When SrLa3ZnNiO8 (P4mm, no. 99) is calculated with r²SCAN+U, the calculated band gap is 0.00 eV.
When Ca2CoO2Br2 (I4/mmm, no. 139) is calculated with r²SCAN+rVV10, the maximum on-site magnetic moment is 2.35 μ_B, the μ0M is 0.00 T and the lowest energy among non-FM spin configurations, referenced to FM is -88.5 meV per magnetic atom.
When NpRu (Pm-3m) is calculated with PBE, the maximum on-site magnetic moment is 3.17 μ_B, the μ0M is 0.95 T, the unsigned degree of spin polarisation at EF is 59 % and the lowest energy among non-FM spin configurations, referenced to FM is 59 meV per magnetic atom.
We ran r2SCAN on TlMnRhSe3 (Cmcm) and found that its mass per unit volume is 7.25 g cm⁻³, its E_hull (compound itself excluded from the hull) is 77 meV per atom and its cohesive energy is 3.63 eV/atom.
We ran r²SCAN+U on Ba2CaUO6 (Fm-3m) and found that its mean atomic volume is 16.5 A^3/atom.
When EuIr2P2 (P4/nmm) is calculated with r2SCAN, the formation enthalpy is -1.00 eV/atom.
When Zr3Mo2Si3 (P63/mcm, no. 193) (without spin polarization) is calculated with PBE, the bulk modulus B0 is 166 GPa.
We ran r²SCAN+U on NiGeO3 (R3c, no. 161) and found that its calculated direct band gap is 2.23 eV.
When AlV2F9 (P-3m1, no. 164) is calculated with r²SCAN+U, the net magnetic moment μ is 0.00 μB per atom.
When Si2H6Te (Pmn21, no. 31) is calculated with r²SCAN+D4, the mean atomic volume is 16.8 A^3/atom.
We ran HSE06 on LiPbAcO4 (P4/nmm, no. 129) and found that its calculated direct band gap is 1.87 eV.
We ran r2SCAN on Hf9Mo4B (P63/mmc, no. 194) and found that its net magnetic moment μ is 0.00 μB per atom.